Computed values

r²SCAN predicts that BaPtSnSi2 [I4mm, No. 107] has a bulk modulus B of 85 GPa.
r²SCAN predicts that Mg3Ag4Al4 [Immm, No. 71] has a bulk modulus B of 75 GPa.
r²SCAN predicts that BaMgAuAl2 [Imm2, No. 44] has a bulk modulus B of 56 GPa.
r²SCAN gives MgTeO4 [Pnc2, No. 30] a bulk modulus B of 148 GPa.
r²SCAN gives Ca2LaSi4 [Immm, No. 71] a bulk modulus B of 69 GPa.
r²SCAN+rVV10 predicts that Ba6SeS5 [C2/m, No. 12] has a bulk modulus B of 46 GPa.
r²SCAN predicts that CaIr4Sn6 [I-42m, No. 121] has a bulk modulus B of 132 GPa.
r²SCAN gives BaMg2InGe [I4mm, No. 107] a bulk modulus B of 43 GPa.
r²SCAN+rVV10 predicts that cesium magnesium triiodide [P6_3/mmc, No. 194] has a bulk modulus B of 15 GPa.
r²SCAN+U gives KLi3Fe(C2O4)3 [C2/c] a bulk modulus B of 38 GPa.
r²SCAN+U gives 12R-Rb2LiFeF6 [R-3m, No. 166] a bulk modulus B of 46 GPa.
r²SCAN gives Ba2Sc2Mg15 [R-3m, No. 166] a bulk modulus B of 33 GPa.
r²SCAN predicts that CrFe3Ir12 [P4/mmm, No. 123] has a bulk modulus B of 306 GPa.
r²SCAN+rVV10 predicts that C22H20Ag2F6N4O6S2 [P-1, No. 2] has a bulk modulus B of 17 GPa.
r²SCAN predicts that Sc3Ni6Ga2 [Im-3m, No. 229] has a bulk modulus B of 124 GPa.
r²SCAN gives SrAg7Al5 [Imm2, No. 44] a bulk modulus B of 88 GPa.